{"compound": "gaseous RhBr(CO)⁻", "system": "doublet, anion of: bromo(carbonyl)rhodium", "method": "ωB97X-D3(BJ)", "r(Rh-Br) [angstrom]": 2.485, "r(Rh-C) [angstrom]": 1.810, "bond angle ∠(Br–Rh–C) [°]": 180}
{"compound": "CsCl-type RuSi(110) slab with Ru/Si termination and a CH3O adsorbate layer", "system": "0.97 nm² cell", "method": "rev-vdW-DF2", "remark": "not checked against measurements; the surface itself rearranges; at best metastable in rev-vdW-DF2; may be far too high, as forms that rebuild the surface were set aside", "adlayer formation energy per adsorbate at 10.3 nm⁻², from CH4(g), H2O(g) and H2(g) [eV]": 0.82, "adlayer formation energy per adsorbate at 11.3 nm⁻², from CH4(g), H2O(g) and H2(g) [eV]": 1.01, "adlayer formation energy per adsorbate at 12.3 nm⁻², from CH4(g), H2O(g) and H2(g) [eV]": 1.20}
{"compound": "single Bi atom on suspended graphene with a hexavacancy (one C6 ring missing) whose 6 rim atoms are each saturated with one F", "method": "HSE06+rVV10 on r²SCAN+rVV10 geometries", "remark": "not checked against measurements; a trap on the path costs more to leave; the highest hop lies on one face, not in the crossing", "energy barrier for passing through the monolayer from the landing site [eV]": 1.58}
{"compound": "surface-hydroxylated (0001) α-Al2O3 (areal density of bridging OH = 15.3 nm⁻²)", "system": "C atom (in C10H24MoN3; bonded to N and 3 C; one of 2 alike) of the adsorbed product of the step O-H* + Mo(NtBu)2(NMe2)2 → O-Mo(NtBu)2(NMe2)* + HNMe2, coverage 0.73 per nm²", "method": "HSE06 ΔSCF on r²SCAN+rVV10 geometries", "remark": "not checked against measurements; the product may have lower forms", "core-level C 1s binding-energy shift (relative to C bonded to N and 3 C in gaseous Mo(NtBu)2(NMe2)2) [eV]": -0.48}
{"compound": "β-silicon nitride", "system": "defect pair of a Ge substitutional on Si and H in an interstitial position, charge 0, spin 1/2, about Cs symmetry", "method": "PBEsol on HSE06 geometries", "remark": "this charge is never the stable one", "net spin magnetization summed over all Ge sites [electrons]": 0.47, "net spin magnetization summed over all H sites [electrons]": 0.00, "net spin magnetization summed over all N sites [electrons]": 0.49, "net spin magnetization summed over all Si sites [electrons]": 0.04}
{"compound": "wurtzite-type Al0.83Sc0.17N with indium substituted on 8.33% of the cation sites", "system": "stress-free, one quasi-random Al36Sc8In4N48 cell", "method": "DFT (LDA)", "remark": "the same calculation in r2SCAN+rVV10 missed its lab check", "kt2 (electromechanical coupling) [%]": 12.4}
{"compound": "bare tungsten(110)", "system": "methoxo(methyl)bis(methylcyclopentadienyl)hafnium adsorbed on a full inhibitor layer of aniline (bound by aniline → C6H6N* + ½ H2; 2.0 per nm²), less one molecule per cell,, 1.48 nm² cell", "method": "optB88-vdW//r²SCAN+rVV10", "remark": "not checked against measurements", "adsorption energy for molecular (undissociated) adsorption, negative if favorable [eV]": -1.55}
{"compound": "the gas-phase reaction Si(NMe2)(OMe)3 → SiH(OMe)3 + MeN=CH2", "method": "ωB97M-V//PBE0-D3(BJ)", "remark": "not checked against measurements", "enthalpy change of the reaction at 298 K [kJ/mol]": 170.0, "Gibbs free energy change of the reaction at 298 K and 1 bar [kJ/mol]": 117, "Gibbs free energy change of the reaction at 500 K and 1 bar [kJ/mol]": 80, "Gibbs free energy change of the reaction at 700 K and 1 bar [kJ/mol]": 44}